Computed values

| crystal | space group | system | method | remark | result |
|---|---|---|---|---|---|
| cubic elpasolite Cs2KInCl6 | - | Pb_In, site fraction 1/4 | DFT (LDA) | doubtful | net spin magnetic moment per cell 0.000 Bohr magnetons; largest on-site spin moment 0.000 Bohr magnetons |
| ScAsO3 | R3m | Sn_As, site fraction 1/7 | DFT (r2SCAN) | - | a 5.772 Å; cell length c 7.619 Å; average distance from the impurity site to the 3 nearest atoms 2.044 Å; change in cell volume per atom 0.247 % |
| BaBi4O6Cl2 | I4/mmm | I_Cl, site fraction 1/4 | rVV10 | - | ΔE_sub 0.72 eV |
| ThCr2Si2-type SrCo2Si2 | I4/mmm | (100) surface, 7.8 Å film | DFT-PBEsol | - | mean density of states in a window of roughly ±0.2 eV centred on EF 0.573 states/eV per atom |